YCr₄C₄ (space group I4/m), (0 0 1)-oriented surface, YCr₄C₄ termination above YCr₄C₄ / r2SCAN / azimuthally averaged tensile surface stress: 0.4 N/m